RPBE run on CdNi6Y12(110) slab (space group #204) (remark: on (110), O next to Y, H to Ni and Y) finished: RPBE energy of H2O fragments coadsorbed on neighboring sites = -2.84 eV
RPBE run on Fe3Si (space group Fm-3m), (110) surface (remark: on (110), next to Fe) finished: RPBE energy of H2O fragments coadsorbed on neighboring sites = -0.50 eV
RPBE run on Sn2Hf(11-21) slab (space group #180) (remark: on (11−21), O next to Hf, H to Hf and Sn) finished: RPBE energy of H2O fragments coadsorbed on neighboring sites = -1.21 eV
RPBE run on Zn6Ni7Ge2(110) slab (space group #227) (remark: on the Ni3Zn3Ge side of (110), O next to Ni and Zn, H to Ni) finished: RPBE energy of H2O fragments coadsorbed on neighboring sites = -0.54 eV
RPBE run on Ti4N5(001) slab (space group #87) (remark: on (001), O next to Ti, H to N) finished: RPBE energy of H2O fragments coadsorbed on neighboring sites = -0.70 eV